According to PBE, LuY in P-6m2 has a density of electronic states g(E) within roughly 0.2 eV on either side of the Fermi level of 1.846 states/eV per atom and an average Fermi velocity of 2.731 10⁵ m/s.
According to r²SCAN, rock-salt TlCl has a calculated direct band gap of 2.718 eV. Measurements on TlCl (Pm-3m) find a smallest direct gap of 3.42 eV.
According to AM05, O4 Sc1 Ta1 in P$\bar{4}$m2 (remark: doubtful) has an effective mass of electrons of 0.63 m0.
At the rigid-ion Morse (force field) level, Li6 O4 Zn1 in P4$_2$/nmc (ε$_{biax}$ = +1.5% in the (001) plane, all other strains zero) shows a strain energy of 3.258 meV per atom and an average in-plane stress (tensile positive) of 3.724 GPa.
According to PBE, Al1 Cu2 Hf1 in P4mm has a density of electronic states g(E) within roughly 0.2 eV on either side of the Fermi level of 0.512 states/eV per atom, an average Fermi velocity of 4.610 10⁵ m/s, a modulus of rigidity (Hill average) of 46.79 GPa, a VRH Young's modulus of 124.6 GPa, a second-order elastic constant C$_{11}$ of 149.1 GPa and a second-order elastic constant C$_{12}$ of 115.3 GPa.
At the PBE+D3(BJ) level, CuCl in P4/nmm shows a D$_{calc}$ of 4.519 g/cm³, an average nearest-neighbor distance ⟨d$_{NN}$⟩ of 2.381 angstrom, a cell parameter a of 3.743 angstrom, a c of 5.193 angstrom and an average Cl-site bond length (4 nearest neighbors) of 2.381 angstrom. In experiments on CuCl (nantokite, F-43m), the density is 4.14 g/cm³ (measured specific gravity).
At the EAM (force field) level, Fe4 Ni1 in Fmmm shows a bulk modulus B$_0$ of 181 GPa. In experiments on Fe0.8Ni0.2 (alloy, ε (hcp), P63/mmc), the bulk modulus is 171.8 GPa (high-pressure phase, extrapolated to zero pressure, diamond-anvil XRD).
According to HSE06@PBE, Br4 Sn1 in P2$_1$/c (pressure: 6 GPa) has a calculated direct band gap of 3.148 eV.